RbTlS (C2/m, No. 12), neutral vacancy on the Rb sublattice, 36-atom host supercell; HSE; computed max. energy gap near EF: 2.166 eV; computed ε(lowest unoccupied) − ε(highest occupied): 0.000 eV
U4ReOsAl6 (P-3m1, No. 164), (10-10) surface plane, 9.0 Å thin film; r²SCAN (remark: doubtful); work function φ: 3.7 eV
Pb2SnSSe2 (Imm2, No. 44), (010) surface plane, 12.0 Å thin film; r²SCAN; specific surface energy: 0.1 J m-2
PuO (R-3m, No. 166), neutral vacancy on the O sublattice, 28-atom host supercell; r²SCAN (remark: doubtful); density of states N(E) averaged over approximately EF ± 0.4 eV: 0.851 states/eV per atom